With r²SCAN, we obtain for Ti on Si's site next to a vacancy of C in 4H-SiC in P63mc (4H polytype, charge -2, on the C site with 4 Si at 1.88 to 1.90 Å and the Si site with 4 C at 1.88 to 1.89 Å, atom: Si with 3 C at 1.92 to 1.96 Å and 1 Ti at 2.64 Å, 1.8 Å from the defect) a net Bader charge on Si in the ground state of 1.65 e and a Δq_Bader(Si) relative to the pristine bulk of -1.09 e.
Calculations on a Si atom (bonded to N and 3 C) of intact adsorbed SiMe3(NMe2) on bare amorphous Al2O3 (coverage 0.90 per nm²) with r2SCAN on r2SCAN+rVV10 geometries (remark: one small patch, and a learned potential made the glass; at best metastable, as a reacted form is lower) yield a net Bader charge of the silicon atom in the ground state of 2.83 e, an atoms-in-molecules (AIM) charge on Si with the core vacancy present and its charge counted of 2.01 e and an increase in the adsorbate's Bader electron population with the core hole (an overestimate of the charge transfer) of 0.07.
With r2SCAN on r2SCAN+rVV10 geometries, we obtain for a Si atom (in C2H7O3Si; bonded to O and 2 C, and to O of the surface) of the adsorbed product of the step O-SiHMe2* + O3 → O-SiMe2(OOOH)* (earlier: SiH2Me2 binds at O-H and loses H as H2) on hydroxylated α-cristobalite SiO₂(101) (single silanols, 4.9 OH/nm²) (surface coverage 0.61 nm⁻²) (remark: the product may have lower forms) a net Bader charge of the silicon atom in the ground state of 2.99 e, an atoms-in-molecules (AIM) charge on Si with the core vacancy present and its charge counted of 2.53 e and an increase in the adsorbate's Bader electron population with the core hole (an overestimate of the charge transfer) of 0.20.
Calculations on a Si atom (bonded to 2 H and 2 I) of intact adsorbed SiH2I2 on bare anatase TiO2(101) (coverage 0.86 per nm²) with r2SCAN on r2SCAN+rVV10 geometries (remark: at best metastable, as a reacted form is lower) yield a net Bader charge of the silicon atom in the ground state of 2.35 e, an atoms-in-molecules (AIM) charge on Si with the core vacancy present and its charge counted of 1.01 e and an increase in the adsorbate's Bader electron population with the core hole (an overestimate of the charge transfer) of 0.12.
Calculations on a surface Si atom (bonded to 4 Si; 1.1 Å below the adsorbate-free surface's top heavy atom; one of 2 alike) beside reacted AlMe2Cl (split into CH3AlCl (on Si) and CH3 (on Si)) on clean Si(111)-(2×2) adatom–rest-atom surface (surface coverage 0.65 nm⁻²) with r2SCAN on r2SCAN+rVV10 geometries (remark: the real surface's full reconstruction is left out; other products may be lower) yield a net Bader charge of the silicon atom in the ground state of -0.04 e, an atoms-in-molecules (AIM) charge on Si with the core vacancy present and its charge counted of -1.38 e and a spread of initial-state Si 2p3/2 binding-energy shifts over like sites (maximum minus minimum) of 0.09 eV.
With r2SCAN on r2SCAN+rVV10 geometries, we obtain for a Si atom (in a molecule with no bond to the surface; bonded to N and 3 C) of intact adsorbed SiMe3(NEt2) on (0001) surface of ruthenium with every fcc hollow occupied by one hydrogen atom (surface coverage 0.99 nm⁻²) (remark: at best metastable, as a reacted form is lower; the hole is probably overscreened in this small cell) an atoms-in-molecules (AIM) charge on Si with the core vacancy present and its charge counted of 2.20 e and an increase in the adsorbate's Bader electron population with the core hole (an overestimate of the charge transfer) of 0.23.
Calculations on hafnium on the silicon site neighboring germanium on the silicon site in β-Si₃N₄ in P6₃/m, hexagonal (net charge -2 e) with r²SCAN yield a Bader charge on a single Si atom at 4.1 Å from the defect centre of 3.10 e and a Bader charge on a single Si atom at 4.6 Å from the defect centre of 3.10 e.
Calculations on silicon diffusion via vacancies in Ru₂Al₃ in I4/mmm, tetragonal (on the Al sublattice, in a pair with one Al vacancy) with r²SCAN yield a q_Bader(Si) at the transition state of -0.13 e, a m_Si at the TS of 0 μB, a transition-state relaxation volume of -7.8 Å³, a d_min(Si-Ru) at the TS of 2.34 Å and a d_min(Si-Al) at the TS of 2.57 Å.
With r²SCAN, we obtain for an yttrium vacancy neighboring silicon on the yttrium site in bixbyite Y₂O₃ (charge -2, on the Y site with 6 O at 2.25 to 2.33 Å, atom: Si with 4 O at 1.64 to 1.69 Å, part of the defect) a net Bader charge on Si in the ground state of 3.16 e.
With r2SCAN on r2SCAN+rVV10 geometries, we obtain for a surface Si atom (bonded to Si and 2 Ge, and to O of the adsorbate; 4.6 Å below the adsorbate-free surface's top heavy atom) beside reacted O3 (split into 2 × O (on Si) and O (on Ge and Si)) on Si0.5Ge0.5(100)-(2×1), with one Cl on each dimer atom (coverage 0.82 per nm²) (remark: one random arrangement of the alloy; other products may be lower) a net Bader charge of the silicon atom in the ground state of 1.06 e and an atoms-in-molecules (AIM) charge on Si with the core vacancy present and its charge counted of 0.17 e.